- Ti5Si3 (P63/mcm), dissolved Ru, rich limits set by the pure elements or spontaneous vacancies, ignoring other compounds: RPBE on r2SCAN geometries (remark: not checked against measurements) equilibrium activation energy for diffusion by the interstitial mechanism, relative to its most stable site (Ti-rich limit) 1.81 eV, equilibrium activation energy for diffusion by the interstitial mechanism, relative to its most stable site (Si-rich limit) 2.70 eV